DFT-PBEsol run on TaW2C2 (space group C2/m, no. 12) finished: average volume per atom = 11.8 A^3/atom